We ran DFT-HSE06 on a F interstitial defect in monoclinic HfO<sub>2</sub> (remark: F_i can rearrange into a lower defect) and found that its total spin moment for q = -1 is 0 Bohr magnetons.